formula; space group; theory; remark; net moment [μB/atom]
Y3C; Immm; vdW-DF3-opt2; -; 0.00
ZnGaAsS; R3m, no. 160; r²SCAN; -; 0.00
NiPdGe; P4/nmm; r²SCAN; -; 0.00
CuAl₃As₂Te₂; P-4m2, no. 115; HSE06; -; 0.00
Pd₃Se₂ (palladium selenide); Cmcm, no. 63; r²SCAN; -; 0.00
Ca2PO3N; Pnma; r²SCAN; -; 0.00
Cu₂MnTe₃ (copper manganese telluride); Pmmn, no. 59; r2SCAN+rVV10; -; 0.58
KSbTeO₆; Imma, no. 74; HSE06; -; 0.00
BaHf4N6; Cmcm; r²SCAN; -; 0.00
Ne₆₃Li; Fm-3m, no. 225; rev-vdW-DF2; the magnetic order is undecided; 0.02
Sc₇GeS₅; Cmcm, no. 63; r²SCAN; -; 0.00
Hf3C2O; C2/m; r2SCAN+rVV10; -; 0.00
Ba₃InN (barium indium nitride); C2/m, no. 12; r2SCAN+rVV10; -; 0.00
LiNi3Ga4; R-3m; r²SCAN; -; 0.00
CdBeSe₂ (cadmium beryllium selenide); P-4m2, no. 115; r2SCAN+rVV10; -; 0.00
CdIn₂Ga₂P₄Se; R3m, no. 160; r2SCAN+rVV10; -; 0.00